Formula & Space group & Theory & Perceptual lightness L* & CIELAB a* (+ red, − green) & CIELAB yellow-blue coordinate b* & Chroma in the CIE L*a*b* colour space \\
\hline
Sc4OsCu2Ga & R-3m & r²SCAN & 71 & -3 & -4 & 5 \\
RhCu3Al6 & Pnnm & r²SCAN & 82 & -5 & 0.00 & 5 \\
RuNiGe & Cm, no. 8 & r²SCAN & 80 & 0.00 & 5 & 5 \\
Rh₅Sc₆Ge & Immm, no. 71 & r²SCAN & 69 & 10 & 12 & 16 \\
Ca2MgAu2In3 & Cm & r²SCAN & 81 & -1 & -2 & 3 \\
CuYKS₃ & P2₁/m, no. 11 & r²SCAN+rVV10 & 42 & 7 & -2 & 7 \\
Ga₃Cu₂Ba & Cmcm, no. 63 & r²SCAN & 81 & 0.00 & 1 & 1 \\
CaCuGe2 & Cmcm & r²SCAN & 73 & 4 & -1 & 4 \\